Simulation summary

Aurivillius-phase SrBi2Ta2O9 in Cmc21, Fe on Ta's site by HSE06 -> distance from the Fe atom to its nearest neighbour, O (charge +2) 1.77 Å, displacement of the Fe atom from the lattice site (charge +2) 0.39 Å, distance from the Fe atom to its nearest neighbour, O (charge -1) 1.73 Å, displacement of the Fe atom from the lattice site (charge -1) 0.08 Å, distance from the Fe atom to its nearest neighbour, O (charge -2) 1.90 Å, displacement of the Fe atom from the lattice site (charge -2) 0.06 Å
3-atom Pd cluster on the bare, p(2×2)-reconstructed Si(100) surface with buckled dimers, putative global minimum, unreacted with the surface by PBEsol (remark: the same calculation in r2SCAN+rVV10 missed its lab check; an atom lies within the surface; includes the cost of raising sunken adatoms to the surface; the intact adatom is only metastable; rests on an intact structure that is metastable against reacting with the surface; the flat form isn't level) -> binding energy per atom against isolated adatoms (positive if bound) -0.09 eV, energy to detach one atom as an isolated adatom -0.20 eV
amorphous phase of InGaZnO4, reaction Ga-O + CH3OH → Ga-OCH3 + H-O of one molecule with one Ga-O bond, one bond chosen for a low-lying TS, d(Ga–O) = 1.84 Å, ∠Ga–O–Ga = 114° and 152° from this bond, 4 O on the attacked Ga, 3 Ga on the leaving O by r²SCAN on r²SCAN+rVV10 geometries (remark: barely checked against measurements; a learned potential made the glass; other bonds change too; probably about 0.2 eV too low, to judge by coupled cluster on molecules; the search is unsure in glasses with a metal; the attacked bond doesn't fully break; a higher saddle may lie on the way) -> transition-state energy (relative to the free gas and the empty glass) 1.38 eV
HfO2/SiO2 on Si0.75Ge0.25(001) strained to Si, Ge atom (bonded to 3 Si at 2.38 to 2.48 Å; 2.2 Å from the defect's centre; 3.2 Å into the Si0.75Ge0.25 from the Si0.75Ge0.25/SiO2 interface at the channel's upper face) at a Si vacancy (charge -1; spin moment 1 μB; 1.7 Å into the Si0.75Ge0.25 from the Si0.75Ge0.25/SiO2 interface at the channel's upper face) in a stack by PBEsol ΔSCF on HSE06 geometries (remark: atoms' shifts narrowly missed their lab check; one small model of the interface; the alloy is an ordered stand-in; the mean of any spin-split line; atoms move off their sites) -> core-level Ge 2p binding-energy shift (relative to the mean line inside the Si0.75Ge0.25 without the defect) -0.80 eV
Si2H6(ad) → 2 SiH3(ad) on Si-terminated Mo3Si(110), precovered with 7.4 Br per nm², lateral cell area: 1.35 nm² by harmonic transition-state theory on RPBE//rev-vdW-DF2 (remark: the saddle has no imaginary mode on a rigid slab; the layer rearranges into a higher form than its reference, and a lower one may exist; the saddle is mainly another motion than the bond's breaking; the reactant is unbound in this method, so this means little) -> log10 of the forward rate constant in s⁻¹ (200 °C) -39.5, log10 of the forward rate constant in s⁻¹ (300 °C) -31.0, log10 of the forward rate constant in s⁻¹ (400 °C) -25.1
4H-carborundum, boron on the silicon site complexed with scandium on the silicon site, 4H polytype, charge -1, spin 1/2, on the hexagonal site of Si and the quasi-cubic site of Si, about Cs symmetry, nucleus: C with 1 B at 1.74 Å and 3 Si at 1.89 Å, 2.71 Å from the atom with the most spin, mean of 2 alike by HSE06 -> isotropic ¹³C hyperfine coupling a 14.7 MHz, axial ¹³C hyperfine coupling b (A∥ = a + 2b) 2.86 MHz, net spin on the atom (in its Voronoi cell) 0.024 electrons, net s spin on the atom (in its PAW sphere) 0.003 electrons, net p spin on the atom (in its PAW sphere) 0.014 electrons
CuAu-I ordered InGaAs2, silicon on the indium site complexed with hydrogen at an interstitial site, In and Ga in alternate (001) planes (the real alloy is mostly random), charge 0, Cs symmetry, local vibrational mode: the 3rd highest of 5, a bend or wag of H across its bond to Si by r²SCAN -> harmonic wavenumber 817 cm-1, harmonic wavenumber (64-site cell, one k-point) 825 cm-1, harmonic wavenumber (D in place of the defect's H) 584 cm-1
niobium mononitride (NbN) in P-6m2, iridium diffusing by the vacancy mechanism, replacing niobium, with a niobium-site vacancy as its partner by RPBE on r²SCAN geometries (remark: the same calculation in r2SCAN missed its lab check) -> activation energy of diffusion at a fixed vacancy concentration 1.83 eV
low-cristobalite SiO2(101) (single-silanol coverage: 4.9 nm⁻²), band of the rock of NH2 bonded to Hf (mixed with the Hf-N stretch of NH2 bonded to Hf; 2 modes per cell) at the reacting site after the step O-HfBr3* + NH3 → O-HfBr2(NH2)* + HBr (earlier: HfBr4 binds at O-H and loses Br as HBr), A_cell = 1.6 nm² by r²SCAN+rVV10 (remark: such values missed their lab check in r2SCAN+rVV10; the product may have lower forms; less sure, as it couples to atoms that were held) -> harmonic wavenumber (intensity-weighted mean) 598 cm-1, harmonic wavenumber with D in place of H 491 cm-1
wurtzite gallium(III) nitride, boron on the gallium site complexed with a gallium vacancy, charge -1, C1 symmetry, local vibrational mode: the 4th highest of 6 found about its light atoms, in a phonon gap by r²SCAN -> share of the mode's kinetic energy (on the defect's B) 0.23, share of the mode's kinetic energy (on an N 1.64 Å from the defect's B) 0.19, share of the mode's kinetic energy (on an N 1.66 Å from the defect's B) 0.14, share of the mode's kinetic energy (on an N 1.68 Å from the defect's B) 0.13, share of the mode's kinetic energy (on an N 1.59 Å from the defect's B) 0.12, angle of the motion from the c axis (for the defect's B) 54 degrees
gaseous SbMe2(tBu), name: (tert-butyl)dimethylantimony by G0W0@ωB97X-D3(BJ)//ωB97X-D3(BJ) (remark: not checked against measurements) -> binding energy of occupied level 8 (counted from the highest, with levels of like energy grouped) 14.5 eV, binding energy of occupied level 9 (counted from the highest, with levels of like energy grouped) 15.0 eV, binding energy of occupied level 10 (counted from the highest, with levels of like energy grouped) 15.1 eV, binding energy of occupied level 11 (counted from the highest, with levels of like energy grouped) 16.5 eV, binding energy of occupied level 12 (counted from the highest, with levels of like energy grouped) 18.3 eV, binding energy of occupied level 13 (counted from the highest, with levels of like energy grouped) 22.1 eV
monoclinic P21/c polymorph of HfO2 doped with lanthanum (6.25% of metal sites, each cation plane normal to the polar phase's b axis filled before the adjacent one is started) and compensated by oxygen vacancies (1.56% of oxygen sites), unstrained Hf30La2O63 supercell by LDA (remark: not checked against measurements) -> energy relative to the polar Pca21 phase -26.4 meV per formula unit
Ru2Al3 in I4/mmm, zinc diffusing by the vacancy mechanism, replacing aluminum, with an aluminum-site vacancy as its partner by r²SCAN (remark: not checked against measurements; an upper bound; activation energies built on it missed their lab check) -> migration barrier (within the (001) plane) 0.92 eV, upper bound on the migration barrier (in all three dimensions) 3.34 eV, top of the highest hop in which the guest moves (above the lowest guest-vacancy pair) 0.47 eV
bare diamond(100), with symmetric dimers (2×1), surface C atom (bonded to 3 C, and to C of the adsorbate; 0.1 Å above the adsorbate-free surface's top heavy atom) beside reacted SiMe3Cl (split into C2H6ClSi (on C) and CH3 (on C)), adsorption density 0.99 nm⁻² by r²SCAN+rVV10 (remark: other products may be lower) -> shortest bond length C-C 1.53 Å, longest bond length C-C 1.66 Å, bond length C-C (to the adsorbate) 1.51 Å
aqueous conversion of [NbO(C2H3O2)(C2H4O2)(OH)2(H2O)] (distorted octahedral, singlet, ligand bound by 2 carboxyl O, protonated at carboxyl O) to [Nb(C2H3O2)2(OH)3] (pentagonal bipyramidal, singlet, ligand bound by 4 carboxyl O), balanced by liquid water; ligand, in any protonation state: acetate by r²SCAN-D4/SMD//B3LYP-D4 with no outer waters (remark: not checked against measurements) -> standard Gibbs energy change at 25 °C -6.1 kJ/mol
clean Mo(110), band of the Si-C stretch of CH3 bonded to Si (one mode per cell) at the reacting site before the step F* + SiMe3* → SiMe3F (earlier: SiMe3F dissociates at its bond to F), A_cell = 1.1 nm² by rev-vdW-DF2 (remark: such values missed their lab check in r2SCAN+rVV10) -> harmonic wavenumber 644 cm-1
the transition state of the gas-phase oxidative addition IrH(PF3)3 + H2O → IrH2(OH)(PF3)3, singlet path by ωB97X-D3(BJ) -> O-H distance (breaking bond) 1.40 Å, O-H Mayer bond order (breaking bond) 0.35, Ir-O distance (forming bond) 2.17 Å, Ir-O Mayer bond order (forming bond) 0.50, Ir-H distance (forming bond) 1.67 Å, Ir-H Mayer bond order (forming bond) 0.54
wurtzite aluminium nitride, gallium on the aluminum site complexed with zinc on the aluminum site, charge 0, spin 1/2, about Cs symmetry, nucleus: Zn with 4 N at 1.96 to 2.21 Å, part of the defect, 2.21 Å from the atom with the most spin by HSE06 (remark: the isotropic part lacks core polarization) -> principal ⁶⁷Zn hyperfine value (smallest in size) -32.9 MHz, principal ⁶⁷Zn hyperfine value (middle in size) -58.7 MHz, principal ⁶⁷Zn hyperfine value (largest in size) -60.9 MHz
bixbyite indium sesquioxide, nitrogen at an interstitial site, charge +2, spin 1/2, about C1 symmetry, nucleus: O with 1 N at 1.34 Å and 2 In at 2.27 to 2.32 Å, 1.34 Å from the atom with the most spin by PBEsol on HSE06 geometries -> isotropic ¹⁷O hyperfine coupling a -7.05 MHz, axial ¹⁷O hyperfine coupling b (A∥ = a + 2b) -26.9 MHz, quadrupole coupling eQVzz/h of ¹⁷O -10.4 MHz, net spin on the atom (in its Voronoi cell) 0.162 electrons
single Zr adatom at a close-packed step on the Nb(110) surface by r²SCAN+rVV10 (remark: this method missed its lab check on barriers; the slab's magnetism may be an artefact) -> hopping barrier along the step's foot 0.283 eV, barrier for descending the step by a hop, from its upper edge 1.309 eV, barrier for descending the step by exchange, from its upper edge 0.528 eV
reaction Al(N(CH3)2)2(Cp)* → Al(N(CH3)2)(Cp)* + N(CH3)2* on Al/Cu-terminated θ-CuAl2(101) by rev-vdW-DF2 -> Al-N distance in the transition state (breaking bond) 2.93 Å, magnitude of the transition state's imaginary frequency (rigid slab) 112 cm-1, net Bader charge on the adsorbate in the transition state -0.53 e, zero-point correction to the forward barrier -0.03 eV
alpha-quartz GeO2 in P3121, Al on Ge's site next to Y on Ge's site, charge -1, spin 1/2, about C1 symmetry, nucleus: O with 1 Al at 1.81 Å and 1 Y at 2.22 Å, with the most spin by r²SCAN on HSE06 geometries (remark: in a test radical the isotropic part was over 25% off the all-electron value) -> isotropic ¹⁷O hyperfine coupling a -87.7 MHz, axial ¹⁷O hyperfine coupling b (A∥ = a + 2b) -122 MHz
Ir in Fm-3m, free-standing 1.52 nm diameter [111] nanowire, 85 atoms per repeat, 300 K, current along the wire by r²SCAN (remark: not checked against measurements) -> ballistic conductance (Fermi level shifted by -0.2 eV) 13.7 G₀, ballistic conductance (Fermi level shifted by -0.1 eV) 12.8 G₀, ballistic conductance (Fermi level shifted by +0.1 eV) 12.8 G₀, ballistic conductance (Fermi level shifted by +0.2 eV) 14.6 G₀
unsupported (-111) nanosheet comprising 6 cationic layers of m-Hf0.5Zr0.5O2 (P21/c), Hf and Zr in alternate planes, with 2 H2O taken up on each face, doped with 2 Gd for Hf and 1 O vacancy per 44 Å² cell, dopants in the outermost cation layer at the face with the higher vacuum level before doping by LDA on r²SCAN+rVV10 geometries (remark: not checked against measurements) -> solution energy (taking up bixbyite Gd2O3 and giving off monoclinic HfO2) -0.284 eV per Gd